formula  case  functional  remark  initial-state Zn 1s binding-energy shift (relative to its element's mean in the defect-free film) [eV]  initial-state Zn 1s binding-energy shift (relative to the same atom without the defect) [eV]
glassy InGaZnO4  Zn atom (bonded to 4 O; 3.41 Å from the defect) at interstitial H (charge -1; as a hydroxyl; nearest metals Zn at 2.3 Å, Ga at 2.5 Å, Zn at 2.8 Å, Ga at 2.9 Å and Ga at 3.2 Å)  r2SCAN  not checked against measurements; a learned potential made the glass; it may ionize in a larger cell; metals trap two of the electrons, and in HSE06 such forms are almost never as stable as charge +1; includes a lasting rearrangement of the glass; without the cell's charged background, about 0.2 eV higher per unit of positive charge; with the core hole its sign may differ  -0.03  -0.12